{"formula": "MnRuGe2Si2", "sg": "Cmce", "xc": "PBE", "E_form [eV per atom]": -0.2}
{"formula": "InGaAl2S6", "sg": "Cm", "xc": "vdW-DF-cx", "remark": "doubtful: it includes the strain energy of another functional's geometry", "E_form [eV per atom]": -1.0}
{"formula": "Y2LuScO6", "sg": "R3", "case": "R3 order with 23% unlike pairs", "xc": "SevenNet-l3i5 (machine-learned potential)", "E_form [eV per atom]": -3.5}
{"formula": "MoCrBi4", "sg": "C2", "xc": "LDA", "remark": "doubtful: it includes the strain energy of another functional's geometry", "E_form [eV per atom]": 0.6}
{"formula": "NbSnC2", "sg": "R3m", "xc": "PBEsol", "E_form [eV per atom]": 0.5}
{"formula": "MnRh3B2C2", "sg": "P-6m2", "xc": "PBE", "remark": "doubtful: it includes the strain energy of another functional's geometry", "E_form [eV per atom]": 0.2}
{"formula": "Hf2N2S", "sg": "P63/mmc", "xc": "RPBE", "E_form [eV per atom]": -1.8}
{"formula": "TiVO4", "sg": "P-421m", "xc": "PBEsol", "E_form [eV per atom]": -2.8}
{"formula": "MnFePt2", "sg": "Pmmm", "xc": "PBEsol", "remark": "not the ground state; doubtful: it includes the strain energy of another functional's geometry", "E_form [eV per atom]": -0.2}
{"formula": "alpha-cristobalite SiO2", "sg": "P41212", "xc": "PW91", "remark": "doubtful: it includes the strain energy of another functional's geometry", "E_form [eV per atom]": -2.7, "experimental value": "formation enthalpy = -904.55 kJ/mol (low cristobalite (α), 298 K)"}
{"formula": "Sn2TeSe", "sg": "P4/mmm", "xc": "PET-MAD-S 1.6 (machine-learned potential)", "remark": "doubtful: it includes the strain energy of another functional's geometry", "E_form [eV per atom]": -0.3}
{"formula": "NbZr2N3", "sg": "P-3m1", "xc": "TPSS", "E_form [eV per atom]": -1.6}